At the PBEsol level, PdRhSe$_3$ (10-10) in R-3, no. 148 (5.5 Å thin film) shows a density of states within about 0.2 eV of the Fermi level of 0.612 states/eV per atom.
In experiments on Mn2Hg5 (P4/mbm), the ordered moment is 4.5 μB (tetragonal, for Mn, 4.2 K). At the r2SCAN+rVV10 level, Mn$_2$Hg$_5$ in P4/mbm, no. 127 shows a density of states within about 0.4 eV of the Fermi level of 0.459 states/eV per atom, a spin polarisation near the Fermi level of -30.09 % and a largest spin moment on one atom of 4.280 μB.
At the HISS level, Y$_2$SiSe in P4/mmm, no. 123 shows a density of states within about 0.4 eV of the Fermi level of 0.154 states/eV per atom.
At the HSE06 level, a neutral vacancy on the Y sublattice (VY) (next to 8 Mg and 6 Y) in Mg$_2$Y$_3$Sc in P4/mmm, no. 123 (54-atom supercell, elemental reference states) (remark: doubtful: it includes the strain energy of another functional's geometry) shows a defect formation energy of 2.0 eV.
According to HSE06, the (11-20) surface of IrCo3 in P-6m2 (6.4 Å film) (remark: doubtful: it includes the strain energy of another functional's geometry) has a surface energy of 2.1 J/m2.
At the r2SCAN level, a neutral As-on-Al antisite (AsAl) (site 2 of 4) in In$_2$Al$_2$AsSb$_3$ in Cm, no. 8 (48-atom supercell) shows a computed gap between filled and empty levels of 0.000 eV.
According to HSE06, a Zr atom occupying a Ti lattice site (ZrTi) (6-fold site) in titanium dioxide(B) in C2/m, no. 12 (substituted fraction x = 1/12) has a substitution energy of -0.8 eV.
According to HISS, a Mn atom occupying a Zr lattice site (MnZr) in Hf$_3$Zr$_3$IrSb$_2$ in P31m, no. 157 (substituted fraction x = 1/9) has a density of states within about 0.4 eV of the Fermi level of 0.485 states/eV per atom, a spin polarisation near the Fermi level of 4.20 %, a net spin moment of the cell of 4.015 μB and a largest spin moment on one atom of 4.568 μB.
When GaP (zinc-blende, F-43m) is measured, the surface energy is 1.9 J/m² ((110) face). At the PBEsol+D3(BJ) level, rock salt gallium phosphide (001) in Fm-3m, no. 225 (10.2 Å thin film) (remark: doubtful: it includes the strain energy of another functional's geometry) shows a surface energy of 0.9 J/m2.
At the r2SCAN level, LuBiO$_2$ (11-20) in R-3m, no. 166 (3.4 Å thin film) shows an electron affinity of 3.7 eV.
According to PBEsol, BaPdGe2 in R-3m has a volume of 23 Å³/atom.
According to SG4, Chevrel phase CaMo$_6$S$_8$ has a density of states within about 0.4 eV of the Fermi level of 0.543 states/eV per atom.